[ωB97M-V//ωB97X-D3(BJ)] gaseous Ir(hfac)(CO)2, name: dicarbonyl(hexafluoroacetylacetonato)iridium (remark: not checked against measurements): vertical ionization energy = 8.92 eV, adiabatic ionization energy = 8.65 eV, vertical electron affinity = 1.59 eV, adiabatic electron affinity = 2.04 eV, anion vertical detachment energy = 2.38 eV
[r²SCAN] AlN, Ta(Al): distance from the Ta atom to its nearest neighbour, N (charge +1) = 1.97 Å, displacement of the Ta atom from the lattice site (charge +1) = 0.18 Å, distance from the Ta atom to its nearest neighbour, N (charge 0) = 2.06 Å, displacement of the Ta atom from the lattice site (charge 0) = 0.31 Å, distance from the Ta atom to its nearest neighbour, N (charge -1) = 2.08 Å, displacement of the Ta atom from the lattice site (charge -1) = 0.27 Å
[LAK with a full core hole on r2SCAN geometries] amorphous In-Ga-Zn oxide (In:Ga:Zn = 5:1:3), O atom (neighbours Zn at 1.89 Å (which has 3 O), In at 2.18 Å (5 O), In at 2.27 Å (5 O), In at 2.27 Å (5 O); 2.61 Å from the defect) at an O vacancy (charge +2; the missing O was bonded to 2 In and 2 Zn; nearest metals Zn at 2.3 Å, In at 2.6 Å, Zn at 2.8 Å, In at 2.8 Å and Ga at 3.1 Å), 1 eV broadening, energy scale calibrated to ZnO's measured peak (remark: such values missed their lab check; a learned potential made the glass; includes a lasting rearrangement of the glass): onset of the O K-edge absorption (where the cross-section reaches 0.25 Mb) = 531.88 eV, centroid of the O K-edge absorption (over 528 to 548 eV) = 538.05 eV, peak energy of the O K-edge absorption (1st of 3 peaks) = 533.2 eV, peak energy of the O K-edge absorption (2nd of 3 peaks) = 536.2 eV, peak energy of the O K-edge absorption (3rd of 3 peaks) = 539.9 eV
[PBE0-D3(BJ)//ωB97X-D3(BJ)] the gas-phase dissociative electron attachment e⁻ + ZrMeF → ZrMe⁻ + F (remark: not checked against measurements; a ground state's spin is unsure): thermochemical threshold energy at 0 K = 6.01 eV
[r2SCAN + a Boltzmann size-effect model] Ru2Al3 (I4/mmm), (001) top surface, current in that plane and perpendicular to [100], single crystal with fully diffuse surfaces (remark: not checked against measurements; its bulk resistivity comes from a calculation that missed its lab check): thin-film resistivity at 295 K (5 nm thick) = 11.2 μΩ cm, thin-film resistivity at 295 K (10 nm thick) = 8.80 μΩ cm, thin-film resistivity at 295 K (20 nm thick) = 7.50 μΩ cm
[B2GP-PLYP-D3(BJ)//ωB97X-D3(BJ)] gas-phase DI channel e⁻ + SiHClBr → 2e⁻ + SiClBr⁺ + H (remark: not checked against measurements): thermochemical threshold energy at 0 K = 11.31 eV
[ωB97M-V//ωB97X-D3(BJ)] gas-phase dissociation AlMe(nBu)⁻ → AlMe + nBu⁻ (remark: not checked against measurements): dissociation energy at 0 K = 2.60 eV
[RPBE-D3//r2SCAN+rVV10] acetic acid adsorbed on Ge(100)-(2×1), with one Cl on each dimer atom, undissociated, 0.78 molecules/nm² (remark: not checked against measurements): adsorption energy (negative if bound) = -0.34 eV